First-principles data

crystal & symmetry & case & functional & remark & result \\
\hline
Ru$_{2}$Ti$_{3}$W & - & (110)-oriented slab, ~9 Å thick, outermost Ru replaced by Pt & HSE06 & doubtful: this k-mesh is coarse for a metal & work function 4.7 eV \\
WCu4Al3 & P4/mmm & (110) surface, 3.9 Å film & HSEsol & doubtful: it includes the strain energy of another functional's geometry & surface energy 1.5 J/m2 \\